First-principles data

With PBEsol, we obtain for a free-standing 0.85 nm diameter [110] nanowire of CoAl (Pm-3m) (20 atoms per repeat, as Al10Co10) a largest local magnetic moment on any atom of 1.23 Bohr magnetons, a lowest signed atom-resolved magnetic moment (positive along the largest moment) of -0.97 Bohr magnetons and a net total of the atom-resolved magnetic moments (20-atom cell) of 0.80 Bohr magnetons.
Calculations on cleavage fracture along a (0001) sheet of N_i defects in Co (P6_3/mmc) (N coverage 4.78 atoms nm⁻² or 1 per 4 primitive 1×1 cells, no net cell charge, cleavage through a 1.98 Å interlayer gap) with PBEsol yield a max. atomic magnetic moment (rigid opening displacement δ = 0.25 Å) of 1.80 Bohr magnetons, a max. atomic magnetic moment (rigid opening displacement δ = 0.45 Å) of 1.81 Bohr magnetons, a max. atomic magnetic moment (rigid opening displacement δ = 0.49 Å) of 1.81 Bohr magnetons, a max. atomic magnetic moment (rigid opening displacement δ = 0.65 Å) of 1.82 Bohr magnetons, a max. atomic magnetic moment (rigid opening displacement δ = 0.9 Å) of 1.83 Bohr magnetons and a max. atomic magnetic moment (rigid opening displacement δ = 1.4 Å) of 1.85 Bohr magnetons.
Calculations on a free-standing 0.19 nm thick (100) film of Rh (Fm-3m) (1 atomic layer) with RPBE on rescaled r2SCAN geometries yield a largest local magnetic moment on any atom of 1.42 Bohr magnetons and a net total of the atom-resolved magnetic moments (1-atom cell) of 1.42 Bohr magnetons.
With r2SCAN, we obtain for an isolated [0001] nanowire with a diameter of 0.8 nm, made of Ru (P6_3/mmc) (16 atoms per unit cell) (remark: magnetic here, unlike the bulk, perhaps spuriously) a largest local magnetic moment on any atom of 1.53 Bohr magnetons, a lowest signed atom-resolved magnetic moment (positive along the largest moment) of -1.53 Bohr magnetons and a net total of the atom-resolved magnetic moments (16-atom cell) of 0.00 Bohr magnetons.